Q: What does rev-vdW-DF2 give for AlCl adsorbed on Al/Cu-terminated η2-CuAl(001) (axes b < c < a) (remark: this method missed its lab check on binding energies)?
A: The harmonic ΔG_ads at 200 °C, 10 Pa is -0.70 eV, the harmonic ΔG_ads at 300 °C, 10 Pa is -0.46 eV and the harmonic ΔG_ads at 400 °C, 10 Pa is -0.22 eV.

Task: estimate the r2SCAN+rVV10//rev-vdW-DF2 result for Al(N(CH3)2)2(acac) adsorbed on Al-terminated Ni2Al3(10-11) (acac: acetylacetonate) (remark: the same calculation in rev-vdW-DF2 missed its lab check on binding energies).
Answer: harmonic ΔG_ads at 200 °C, 10 Pa -2.11 eV, harmonic ΔG_ads at 300 °C, 10 Pa -1.75 eV and harmonic ΔG_ads at 400 °C, 10 Pa -1.39 eV

Q: What does optB88-vdW//rev-vdW-DF2 give for adsorbed NHNH on Ir(100) (remark: the same calculation in rev-vdW-DF2 missed its lab check on binding energies)?
A: The harmonic ΔG_ads at 200 °C, 10 Pa is -1.77 eV, the harmonic ΔG_ads at 300 °C, 10 Pa is -1.49 eV and the harmonic ΔG_ads at 400 °C, 10 Pa is -1.22 eV.